{"compound": "tetragonal Ca3Ni2V3O12", "space_group": "No. 122", "method": "r2SCAN+U", "atomic volume [Å3/atom]": 11.9}